Simulation summary

When GeF2 (P212121) is measured, the cohesive energy is 4.19 eV per atom (heats of formation). When GeF2 (orthorhombic, P212121) is measured, the density is 3.64 g/cm³ (298 K). According to r2SCAN meta-GGA, GeF2 (P212121) (no spin) has a mass density of 3.75 g/cm3 and an atomization energy per atom of 4.05 eV atom⁻¹.